Simulation summary

Yb$_{2}$Ni$_{12}$P$_{7}$ [P-6, No. 174]
functional: r2SCAN
reflectance at 450 nm: 40 %
reflectance at 550 nm: 48 %
reflectance at 633 nm: 52 %
reflectance at 650 nm: 53 %

LiDySn [P63mc]
functional: r2SCAN
reflectance at 450 nm: 38 %
reflectance at 550 nm: 49 %
reflectance at 633 nm: 53 %
reflectance at 650 nm: 53 %

CrNi$_{2}$Si$_{3}$ [Pmc2$_{1}$, No. 26]
functional: r2SCAN
reflectance at 450 nm: 43 %
reflectance at 550 nm: 45 %
reflectance at 633 nm: 46 %
reflectance at 650 nm: 47 %

SrAuAl$_{2}$ [Cmcm, No. 63]
functional: r2SCAN
reflectance at 450 nm: 53 %
reflectance at 550 nm: 49 %
reflectance at 633 nm: 58 %
reflectance at 650 nm: 59 %

Mn$_{3}$SiC [Cmcm, No. 63]
functional: r2SCAN
reflectance at 450 nm: 50 %
reflectance at 550 nm: 50 %
reflectance at 633 nm: 51 %
reflectance at 650 nm: 51 %

ScTiAl2 [P4/mmm]
functional: r2SCAN
reflectance at 450 nm: 49 %
reflectance at 550 nm: 51 %
reflectance at 633 nm: 50 %
reflectance at 650 nm: 50 %

ordered Ba$_{0.5}$Sr$_{0.5}$Ni$_{2}$Sn [P-6m2, No. 187]
functional: r2SCAN
reflectance at 450 nm: 42 %
reflectance at 550 nm: 49 %
reflectance at 633 nm: 43 %
reflectance at 650 nm: 43 %

W4Rh5Zn [P4/mmm]
functional: r2SCAN
reflectance at 450 nm: 60 %
reflectance at 550 nm: 62 %
reflectance at 633 nm: 62 %
reflectance at 650 nm: 62 %

La$_{2}$CuAu$_{2}$ [C2/m, No. 12]
functional: r2SCAN
reflectance at 450 nm: 41 %
reflectance at 550 nm: 56 %
reflectance at 633 nm: 64 %
reflectance at 650 nm: 64 %

CaHfBi [P4/nmm, No. 129]
functional: r2SCAN+rVV10
reflectance at 450 nm: 42 %
reflectance at 550 nm: 32 %
reflectance at 633 nm: 50 %
reflectance at 650 nm: 51 %

Nb$_{12}$PtIn$_{3}$ [Pmmm, No. 47]
functional: r2SCAN
reflectance at 450 nm: 58 %
reflectance at 550 nm: 62 %
reflectance at 633 nm: 64 %
reflectance at 650 nm: 64 %

CaRhAs$_{2}$ [I4/mmm, No. 139]
functional: r2SCAN
reflectance at 450 nm: 51 %
reflectance at 550 nm: 49 %
reflectance at 633 nm: 53 %
reflectance at 650 nm: 56 %

Ba3Ca2Au4 [C2/m]
functional: r2SCAN
reflectance at 450 nm: 28 %
reflectance at 550 nm: 60 %
reflectance at 633 nm: 67 %
reflectance at 650 nm: 68 %

Ni2Si [Cmcm]
functional: r2SCAN
reflectance at 450 nm: 47 %
reflectance at 550 nm: 55 %
reflectance at 633 nm: 61 %
reflectance at 650 nm: 61 %

Pd$_{2}$SnSe$_{3}$ [P-3m1, No. 164]
functional: r2SCAN
reflectance at 450 nm: 54 %
reflectance at 550 nm: 59 %
reflectance at 633 nm: 58 %
reflectance at 650 nm: 57 %

C14 Laves phase KPb$_{2}$
functional: r2SCAN
reflectance at 450 nm: 57 %
reflectance at 550 nm: 67 %
reflectance at 633 nm: 69 %
reflectance at 650 nm: 70 %

MgTiNiPt [F-43m, No. 216]
functional: r2SCAN
reflectance at 450 nm: 52 %
reflectance at 550 nm: 47 %
reflectance at 633 nm: 54 %
reflectance at 650 nm: 55 %

Sc$_{2}$ZrPdCu$_{2}$Al$_{3}$ [Amm2, No. 38]
functional: r2SCAN
reflectance at 450 nm: 51 %
reflectance at 550 nm: 50 %
reflectance at 633 nm: 52 %
reflectance at 650 nm: 52 %

Ba$_{2}$NiSb$_{2}$ [C2/m, No. 12]
functional: r2SCAN+rVV10
reflectance at 450 nm: 31 %
reflectance at 550 nm: 35 %
reflectance at 633 nm: 38 %
reflectance at 650 nm: 38 %

BaSrCa$_{2}$Au [P4/mmm, No. 123]
functional: r2SCAN
reflectance at 450 nm: 57 %
reflectance at 550 nm: 49 %
reflectance at 633 nm: 58 %
reflectance at 650 nm: 58 %

Ba$_{2}$IrZn [Amm2, No. 38]
functional: r2SCAN
reflectance at 450 nm: 48 %
reflectance at 550 nm: 49 %
reflectance at 633 nm: 51 %
reflectance at 650 nm: 50 %

GdThPd2 [Amm2]
functional: r2SCAN
reflectance at 450 nm: 44 %
reflectance at 550 nm: 49 %
reflectance at 633 nm: 50 %
reflectance at 650 nm: 50 %

filled skutterudite LaRu4As12 [Im-3]
functional: r2SCAN
reflectance at 450 nm: 50 %
reflectance at 550 nm: 48 %
reflectance at 633 nm: 47 %
reflectance at 650 nm: 47 %

La$_{2}$NiAg$_{3}$ [Pmm2, No. 25]
functional: r2SCAN
reflectance at 450 nm: 56 %
reflectance at 550 nm: 52 %
reflectance at 633 nm: 56 %
reflectance at 650 nm: 58 %

Sr$_{3}$PdZn [P2$_{1}$/m, No. 11]
functional: r2SCAN
reflectance at 450 nm: 47 %
reflectance at 550 nm: 55 %
reflectance at 633 nm: 56 %
reflectance at 650 nm: 55 %

SrSb$_{3}$ [C2/m, No. 12]
functional: r2SCAN+rVV10
reflectance at 450 nm: 52 %
reflectance at 550 nm: 50 %
reflectance at 633 nm: 48 %
reflectance at 650 nm: 47 %

LaPdIn4 [Cmcm]
functional: r2SCAN
reflectance at 450 nm: 58 %
reflectance at 550 nm: 62 %
reflectance at 633 nm: 65 %
reflectance at 650 nm: 65 %

AlB2-type YB2 [P6/mmm]
functional: r2SCAN
reflectance at 450 nm: 30 %
reflectance at 550 nm: 34 %
reflectance at 633 nm: 36 %
reflectance at 650 nm: 36 %

K$_{2}$N$_{3}$ [Fdd2, No. 43]
functional: r2SCAN+rVV10
reflectance at 450 nm: 14 %
reflectance at 550 nm: 25 %
reflectance at 633 nm: 36 %
reflectance at 650 nm: 38 %

YSc$_{2}$AgC [P4/mmm, No. 123]
functional: r2SCAN
reflectance at 450 nm: 46 %
reflectance at 550 nm: 43 %
reflectance at 633 nm: 43 %
reflectance at 650 nm: 42 %

Ru2SbTe3 [Pm]
functional: r2SCAN
reflectance at 450 nm: 47 %
reflectance at 550 nm: 46 %
reflectance at 633 nm: 46 %
reflectance at 650 nm: 45 %

CaLa5Se6 [C2/m]
functional: r2SCAN+rVV10
reflectance at 450 nm: 11 %
reflectance at 550 nm: 22 %
reflectance at 633 nm: 21 %
reflectance at 650 nm: 26 %